Calculated properties

When Si_{P} (next to 3 Al and 1 Ga) in GaAlP2 [P3m1, no. 156] (1 in 18) is calculated with r²SCAN+D3(BJ) (remark: doubtful: it includes the strain energy of another functional's geometry), the substitutional energy is 2.80 eV. When tetragonal perovskite lead titanium oxide is calculated with DFT-PBEsol, the calculated largest energy gap near the Fermi level is 1.696 eV and the calculated highest occupied to lowest unoccupied eigenvalue gap is 1.696 eV. We ran rVV10 on Bi_{Te} (site 3 of 3) in Hf2SeTe3 [P3m1, no. 156] (1 in 12) and found that its substitutional energy is 1.58 eV. We ran DFT-PBEsol on HfZrN2 [Pmma, no. 51] and found that its density of states N(E) averaged over approximately EF ± 0.4 eV is 0.247 states/eV per atom. We ran DFT-PBEsol on the (10-10) surface of nickeline (NiAs) [P63/mmc] (12.5 Å film) and found that its density of states N(E) averaged over approximately EF ± 0.2 eV is 0.592 states/eV per atom. We ran DFT (LDA) on the InGaAlAs3 (11-20) surface [P3m1, no. 156] (4.1 Å film) and found that its CBM depth below vacuum is 3.93 eV. When SrTaO3 [R-3m] is calculated with DFT-PBE, the density of states N(E) averaged over approximately EF ± 0.4 eV is 0.224 states/eV per atom. We ran DFT-PBE on Au5Sn [R32, no. 155] (remark: doubtful) and found that its density of states N(E) averaged over approximately EF ± 0.4 eV is 0.258 states/eV per atom. When a 2D sheet of hafnium disulphide (HfS2) is calculated with DFT-HSE06, the calculated energy gap is 2.17 eV. When Mg_{Ag} (next to 3 Br and 3 Cl) in Ag3ClBr2 [P-3m1, no. 164] (1 in 12) is calculated with DFT-r2SCAN, the substitutional energy is -1.47 eV. When neutral N_{i} in MnP-type palladium monogermanide (32-atom cell) is calculated with DFT-r2SCAN, the density of states N(E) averaged over approximately EF ± 0.4 eV is 0.262 states/eV per atom. When the rock-salt lead(II) selenide (110) surface (10.9 Å film) is calculated with SevenNet-l3i5 (machine-learned potential), the surface energy γ is 0.38 J/m^2. We ran DFT-PBE on the AuGa (001) surface [Pnma, no. 62] (6.3 Å film) and found that its electron work function is 4.05 eV. When a sheet of VSnSe4 [C2/m] (1 layer) is calculated with PBE+D3(BJ), the enthalpy of formation is -0.33 eV atom⁻¹. When a (110) film of MgTe (about 12 Å thick, with S for the outermost Te) is calculated with DFT (LDA), the IP is 4.45 eV. When MgCdZnO3 [Cm, no. 8] is calculated with SevenNet-l3i5+D3(BJ) (machine-learned potential), the enthalpy of formation is -1.69 eV atom⁻¹. When As_{Se} (next to 3 Hf) in a sheet of Hf3VSe8 (12.5% As) is calculated with DFT-PBEsol, the electron work function is 5.56 eV. When neutral Pd_{Li} in Li2PdH4 [I4/mmm, no. 139] (28-atom cell) is calculated with DFT-HSE06, the calculated largest energy gap near the Fermi level is 0.994 eV, the calculated highest occupied to lowest unoccupied eigenvalue gap is 0.000 eV, the net spin magnetisation per cell is 1 Bohr magnetons and the maximum spin magnetic moment on a single atom is 0.409 Bohr magnetons. We ran HSE06@PBE on Al2SbAs [Pmc2_1, no. 26] and found that its calculated energy gap is 1.46 eV. When Ni2AsBi [P-6m2, no. 187] is calculated with PET-OMat-S (machine-learned potential), the atomic volume is 17.1 Å3/atom. When GaAlN2 [P3m1, no. 156] is calculated with DFT-PBE, the atomic volume is 11.2 Å3/atom. We ran revPBE on the B33 ZrNi (001) surface [Cmcm, no. 63] (12.2 Å film) and found that its calculated energy gap is 0.00 eV. In the lab, bulk ZrNi (CrB type, Cmcm) shows a band gap of 0 eV (a metal, no gap). When a sheet of CoTe2 [P-3m1] (3 layers) is calculated with DFT (LDA), the density of states N(E) averaged over approximately EF ± 0.2 eV is 0.582 states/eV per atom. We ran HSE06@PBE on the anatase-type zirconium oxide (001) surface (10.8 Å film) and found that its CBM depth below vacuum is 2.05 eV. When ZrO2 (phase not stated) is measured, the electron affinity is 2.5 eV.